Q: What does PBEsol (partly with r2SCAN force constants) + T-matrix and Boltzmann transport give for a N interstitial (N(i)) in bromellite (beryllium oxide) (defects of charge -1 at 1×10²⁰ cm⁻³, no scattering by free electrons or holes, mean over crystal directions) (remark: the same calculation in r2SCAN missed its lab check on dopants that give free carriers; the defect's scattering is probably a little low)?
A: The κ_L (300 K, boundary MFP 20 nm) is 41.6 W m⁻¹ K⁻¹, the κ_L (300 K, boundary MFP 100 nm) is 83.5 W m⁻¹ K⁻¹ and the κ_L (300 K, boundary MFP 1000 nm) is 127 W m⁻¹ K⁻¹.

Q: What does PBEsol (partly with r2SCAN force constants) + T-matrix and Boltzmann transport give for substitutional W on the C site (WC) in 4H-silicon carbide (4H, W_C(h), off-center and interstitial-plus-vacancy-like, charge +3, 1 unpaired electron, [W_C] = 1e20 cm⁻³, free-carrier scattering not included) (remark: the same calculation in r2SCAN missed its lab check on dopants that give free carriers; the defect's scattering is probably a little low; leaves out scattering by the defect's spin or reorientation; from a small supercell, whose images affect the defect strongly)?
A: The κ_lat perpendicular to c at 300 K is 80.6 W m⁻¹ K⁻¹ and the lattice thermal conductivity along the c axis at 300 K is 78.2 W m⁻¹ K⁻¹.

Q: What does HSE06 (partly with r2SCAN force constants) + T-matrix and Boltzmann transport give for I on a lattice site (IC) in diamond (carbon) (+2 charge state with 1 unpaired e⁻, excluding scattering by free carriers) (remark: the same calculation in r2SCAN missed its lab check on dopants that give free carriers; leaves out scattering by the defect's spin or reorientation; rough, as it's largely extrapolated to long waves; from a small supercell, whose images affect the defect strongly)?
A: The κ_ph (T = 300 K, n_def = 1 × 10²¹ cm⁻³) is 80.4 W m⁻¹ K⁻¹.

Task: estimate the PBEsol (partly with r2SCAN force constants) + T-matrix and Boltzmann transport result for interstitial Fe in MgO [Fm-3m] (charge +3, 5 unpaired electrons, no free-carrier scattering, 1e20 defects/cm³) (remark: the same calculation in r2SCAN missed its lab check on dopants that give free carriers; the defect's scattering is probably a little low; leaves out scattering by the defect's spin or reorientation).
Answer: κ_lat at 300 K with defect-induced IFC changes alone (defect mass set to zero) 30.3 W m⁻¹ K⁻¹

Q: What does PBEsol (partly with r2SCAN force constants) + T-matrix and Boltzmann transport give for a Mg interstitial (Mg(i)) in zinc-blende indium arsenide (1E20 defects/cc, defect charge +2, free-carrier scattering off) (remark: the same calculation in r2SCAN missed its lab check on dopants that give free carriers; the defect's scattering is probably a little low; the host's gap nearly or wholly closes in this functional)?
A: The κ_lat at 300 K with defect-induced IFC changes alone (defect mass set to zero) is 14.7 W m⁻¹ K⁻¹.

Q: What does PBEsol (partly with r2SCAN force constants) + T-matrix and Boltzmann transport give for interstitial P in alpha-Al2O3 [R-3c] (charge -1, no free-carrier scattering, 1e20 defects/cm³) (remark: the same calculation in r2SCAN missed its lab check on dopants that give free carriers; the defect's scattering is probably a little low)?
A: The κ_lat perpendicular to c at 300 K is 23.2 W m⁻¹ K⁻¹ and the lattice thermal conductivity along the c axis at 300 K is 23.4 W m⁻¹ K⁻¹.

Task: estimate the r2SCAN + T-matrix and Boltzmann transport result for substitutional Sc on the In site (ScIn) in indium gallium zinc oxide (ZnInGaO4) [No. 160] (ordered model, charge q = 0, n_def = 1×10²⁰ cm⁻³) (remark: this method missed its lab check; the real, disordered material conducts heat much less well).
Answer: lattice thermal conductivity along the c axis at 300 K 16.6 W m⁻¹ K⁻¹

Task: estimate the r2SCAN + T-matrix and Boltzmann transport result for substitutional Pd on the Al site (PdAl) in w-aluminum nitride (defects of charge -3 at 1×10²⁰ cm⁻³, no scattering by free electrons or holes, mean over crystal directions) (remark: this method missed its lab check on dopants that give free carriers).
Answer: lattice thermal conductivity κ_L at 300 K in the mass-only approximation for defect scattering 149 W m⁻¹ K⁻¹

Q: What does PBEsol (partly with r2SCAN force constants) + T-matrix and Boltzmann transport give for a C interstitial (C(i)) in zinc-blende gallium phosphide (charge state +1, 1 unpaired electron, free-carrier scattering neglected, defect concentration 1 × 10²⁰ cm⁻³) (remark: the same calculation in r2SCAN missed its lab check on dopants that give free carriers; the defect's scattering is probably a little low; leaves out scattering by the defect's spin or reorientation; from a small supercell, whose images affect the defect strongly)?
A: The κ_lat at 300 K with defect-induced IFC changes alone (defect mass set to zero) is 32.0 W m⁻¹ K⁻¹.

Task: estimate the HSE06 (partly with r2SCAN force constants) + T-matrix and Boltzmann transport result for a Fe interstitial (Fe(i)) in rutile tin dioxide [No. 136] (charge state +2, 4 unpaired electrons, free-carrier scattering neglected, directionally averaged) (remark: the same calculation in r2SCAN missed its lab check on dopants that give free carriers; the defect's scattering is probably a little low; leaves out scattering by the defect's spin or reorientation).
Answer: 300 K lattice thermal conductivity at a defect density of 1E17 cm-3 47.7 W m⁻¹ K⁻¹, phonon thermal conductivity at 300 K and a defect density of 1 × 10¹⁸ cm⁻³ 47.4 W m⁻¹ K⁻¹, κ_L at 300 K with 1 × 10¹⁹ defects/cm³ 44.6 W m⁻¹ K⁻¹, κ_ph (T = 300 K, N_def = 1 × 10²⁰ cm⁻³) 31.6 W m⁻¹ K⁻¹ and κ_ph (T = 300 K, n_def = 1 × 10²¹ cm⁻³) 14.1 W m⁻¹ K⁻¹

Q: What does r2SCAN + T-matrix and Boltzmann transport give for substitutional Ba on the In site (BaIn) in zinc-blende indium phosphide (1E20 defects/cc, defect charge -1, free-carrier scattering off) (remark: this method missed its lab check on dopants that give free carriers; rough, as an atom is too loosely held to be harmonic; its structure depends on the supercell's size)?
A: The lattice thermal conductivity κ_L at 300 K in the mass-only approximation for defect scattering is 55.0 W m⁻¹ K⁻¹.

Task: estimate the r2SCAN + T-matrix and Boltzmann transport result for Cr on a lattice site (CrGe) in germanium-I (neutral defect with 2 unpaired electrons, concentration 1 × 10²⁰ cm⁻³) (remark: this method missed its lab check; leaves out scattering by the defect's spin or reorientation).
Answer: lattice thermal conductivity κ_L at 300 K in the mass-only approximation for defect scattering 58.8 W m⁻¹ K⁻¹ and lattice thermal conductivity κ_L at 300 K including only the force-constant perturbation of the defect 37.8 W m⁻¹ K⁻¹

Task: estimate the HSE06 (partly with r2SCAN force constants) + T-matrix and Boltzmann transport result for Ni on Ga's site in zinc-blende GaAs [F-43m] (neutral, 3 unpaired electrons, 1e20 defects/cm³) (remark: the same calculation in r2SCAN missed its lab check; leaves out scattering by the defect's spin or reorientation; from a small supercell, whose images affect the defect strongly).
Answer: κ_L (300 K, boundary MFP 20 nm) 6.21 W m⁻¹ K⁻¹, κ_L (300 K, boundary MFP 100 nm) 12.5 W m⁻¹ K⁻¹ and κ_L (300 K, boundary MFP 1000 nm) 21.0 W m⁻¹ K⁻¹

Task: estimate the HSE06 (partly with r2SCAN force constants) + T-matrix and Boltzmann transport result for substitutional vanadium on the Ga site in beta-gallium(III) oxide [No. 12] (octahedrally coordinated Ga site, q = +2, defect density 1e20 cm⁻³, without phonon-carrier scattering, orientation-averaged) (remark: the same calculation in r2SCAN missed its lab check on dopants that give free carriers; the defect's scattering is probably a little low; the change in the bonds probably reaches beyond the atoms calculated).
Answer: lattice thermal conductivity κ_L at 300 K including only the force-constant perturbation of the defect 12.8 W m⁻¹ K⁻¹

Task: estimate the r2SCAN + T-matrix and Boltzmann transport result for a H interstitial (H(i)) in zinc-blende ZnSe (1E20 defects/cc, defect charge +1, free-carrier scattering off) (remark: this method missed its lab check on dopants that give free carriers; the defect's scattering is probably a little low; rough, as an atom is too loosely held to be harmonic).
Answer: κ_lat at 300 K with defect-induced IFC changes alone (defect mass set to zero) 10.9 W m⁻¹ K⁻¹

Q: What does r2SCAN + T-matrix and Boltzmann transport give for substitutional Rh on the Zn site (RhZn) in B4 zinc oxide (1×10^20 uncharged defects per cm³, each with 3 unpaired electrons, mean over directions) (remark: this method missed its lab check; leaves out scattering by the defect's spin or reorientation)?
A: The κ_L (300 K, boundary MFP 20 nm) is 9.47 W m⁻¹ K⁻¹, the κ_L (300 K, boundary MFP 100 nm) is 16.4 W m⁻¹ K⁻¹ and the κ_L (300 K, boundary MFP 1000 nm) is 23.6 W m⁻¹ K⁻¹.